DFT results

Task: estimate the DD-r²SCAN result for selenium on the oxygen site in low quartz (SiO₂) (spin-polarized, total moment 2 μB at charge state +2 and 1 μB at charge state +1, not the lowest-energy structure but a metastable one at charge state +2) (remark: such values missed their lab check).
Answer: energy released on relaxing charge state +2 from the equilibrium geometry of charge state +1 to its own 2.70 eV and energy released on relaxing charge state +1 from the equilibrium geometry of charge state +2 to its own 1.71 eV

Q: What does LAK on r²SCAN geometries give for an In atom (neighbours O at 2.02, 2.08, 2.08 and 2.18 Å; nearest metal Ga at 3.32 Å; 4.49 Å from the defect) at an O vacancy holding one H (charge 0; as H on metal; the missing O was bonded to 1 In, 1 Ga and 1 Zn; nearest metals Ga at 1.6 Å, In at 1.8 Å, Ga at 2.6 Å, Ga at 3.5 Å and Ga at 3.6 Å) in InGaZnO₄ with an amorphous structure (remark: a learned potential made the glass; the structure isn't a minimum in HSE06; this form is never the stable one in HSE06)?
A: The spin-up minus spin-down s-electron count in the atomic PAW sphere is 0.001 electrons, the α minus β p-electron population in the atom's PAW sphere is 0.001 electrons and the atomic d spin population ρd within the PAW radius is 0.000 electrons.

Task: estimate the HSE06 result for Ni on Hf's site in monoclinic HfO2 (P21/c) (net spin 1 μB at charge -1 and 2 μB at charge -2) (remark: the spin is unsure; such barriers missed their lab check, and real ones can be far lower).
Answer: classical activation energy for electron capture at charge -1, from the CC diagram 1.77 eV and Marcus barrier for electron capture in charge state -1 2.07 eV